Formula & Theory & Remark & Result \\
\hline
MgF₂(101) [P4₂/mnm]/MgO₂H₂(0001) [P3̄m1] interface & r²SCAN+rVV10 & - & work of separation per unit area 0.294 J/m^2; shortest interatomic distance across the interface 1.84 Å; dipole potential step across the interface 0.940 eV \\
P4/mmm MnGa(001) on F-43m AlP(100) & r²SCAN+rVV10 & this method failed a lab check: work of separation & work of separation per unit area 2.56 J/m^2 \\